| crystal | symmetry | system | functional | result |
|---|---|---|---|---|
| Sc2ZrO | P63/mmc | - | PBEsol+U | density of states N(E) averaged over approximately E_F ± 0.2 eV 0.774 states/eV per atom |
| TiMoRu2 | Cmcm | on the lattice of TiTaRu2 | GGA-PBEsol | density of states N(E) averaged over approximately E_F ± 0.2 eV 1.001 states/eV per atom |
| TaNb2 | Cmmm | - | r2SCAN+D3(BJ) | density of states N(E) averaged over approximately E_F ± 0.2 eV 1.374 states/eV per atom |
| La3ScS4 | Cmmm | lattice parameters set to La3YS4 values | r2SCAN+SOC | density of states N(E) averaged over approximately E_F ± 0.2 eV 0.563 states/eV per atom |
| T′-La2CuO4 | I4/mmm | (100) plane strained biaxially by -2.25% | r2SCAN meta-GGA | density of states N(E) averaged over approximately E_F ± 0.2 eV 0.113 states/eV per atom; strain energy 9.565 meV atom⁻¹; average in-plane stress (tensile positive) -4.976 GPa |
| HfZrC | Pmn21 | - | GGA-PBEsol | density of states N(E) averaged over approximately E_F ± 0.2 eV 0.671 states/eV per atom; Voigt–Reuss–Hill shear modulus 91.11 GPa; Young's modulus (Voigt–Reuss–Hill average) 232.7 GPa; Drude plasma energy ħω_p averaged over directions 3.969 eV; directionally averaged resistivity–mean free path product 12.87 10⁻¹⁶ Ω m²; Voigt-Reuss-Hill Poisson ratio ν_VRH 0.277 |
| RhCu2 | Immm | - | HSE06 hybrid DFT | density of states N(E) averaged over approximately E_F ± 0.2 eV 0.640 states/eV per atom; Fermi-surface average of v_F 4.482 10⁵ m/s |
| TiW | Amm2 | - | HSE06 hybrid DFT | density of states N(E) averaged over approximately E_F ± 0.2 eV 0.695 states/eV per atom |
| Sc3AuGa2AlGe2 | Amm2 | - | DFT-LDA | density of states N(E) averaged over approximately E_F ± 0.2 eV 0.470 states/eV per atom |
| HfNi | Cmcm | on the lattice of HfPd | WC | density of states N(E) averaged over approximately E_F ± 0.2 eV 0.723 states/eV per atom; Fermi-surface average of v_F 2.959 10⁵ m/s |
| Sr2Ni3P4 | P-4m2 | - | OFR2 | density of states N(E) averaged over approximately E_F ± 0.2 eV 0.519 states/eV per atom |
| Pt2InSn | P4/mmm | lattice parameters set to Rh2InSn values | DFT-LDA | density of states N(E) averaged over approximately E_F ± 0.2 eV 0.314 states/eV per atom; Fermi-surface average of v_F 8.937 10⁵ m/s |
| BaPdSn | P63/mmc | - | r2SCAN meta-GGA | density of states N(E) averaged over approximately E_F ± 0.2 eV 1.022 states/eV per atom |
| Dy2CN2O2 | P-3m1 | - | MS0 | density of states N(E) averaged over approximately E_F ± 0.2 eV 1.422 states/eV per atom; spin polarization around the Fermi energy -100 %; maximum atom-resolved spin moment 4.757 μ_B |
| Cu2HgSnSTe3 | Cm | at 3 GPa | r2SCAN+SOC | density of states N(E) averaged over approximately E_F ± 0.2 eV 0.036 states/eV per atom |
| CaLaIn4 | Imm2 | - | WC | density of states N(E) averaged over approximately E_F ± 0.2 eV 0.570 states/eV per atom |